We ran scalar-relativistic ωB97M-V on an isolated pair of neutral Mg and Tc atoms (lowest electronic state found, head-on collision, by centre-of-mass energy) (remark: not checked against measurements) and found that its distance of closest approach r0 at E = 1000 eV is 0.503 Å and its distance of closest approach r0 at E = 3000 eV is 0.3321 Å. When the adsorbed product of the step N-H* + HfCl4 → N-HfCl3* + HCl on aminated (001)-oriented monoclinic HfO2 with surface densities of 3.8 nm⁻² for bridging NH2 and 3.8 nm⁻² for bridging OH (adsorbate coverage of 0.95 per nm²) is calculated with r²SCAN on r²SCAN+rVV10 geometries (remark: the surface is metastable, as it has a lower form; the product may have lower forms), the vacuum-level shift upon adsorption (vs. the adsorbate-free surface) is 1.44 eV.